PBEsol ΔSCF on r2SCAN+rVV10 geometries predicts that a surface Hf atom (bonded to 6 O, and to Cl of the adsorbate; 1.4 Å below the adsorbate-free surface's top heavy atom) beside intact adsorbed TaCl5 on amorphous HfO2 with 6.7 OH per nm² (coverage 0.84 per nm²) (remark: its lab check passed, but had no case like this; one small patch, and a learned potential made the glass; a bond of the surface opens; less sure for a transition metal in a compound) has a XPS chemical shift of Hf 4f7/2 from the substrate component of 0.66 eV.

PBEsol ΔSCF on r2SCAN+rVV10 geometries gives a Hf atom (in C6H19GaHfN3O2; bonded to O and 3 N) of the adsorbed product of the step Ga-O-H* + Hf(NMe2)4 → Ga-O-Hf(NMe2)3* + HNMe2 (earlier: GaMe3 binds at O-H and loses Me as CH4, then H2O replaces the grafted group's Me with OH, releasing CH4 (twice)) on α-cristobalite SiO2(101) with 4.9 single silanols per nm² (coverage 0.61 per nm²) (remark: not checked against measurements; the product may have lower forms; less sure for a transition metal in a compound) a Hf 4f7/2 CLS (reference: Hf bonded to 4 N in gas-phase TDMAHf) of 0.61 eV.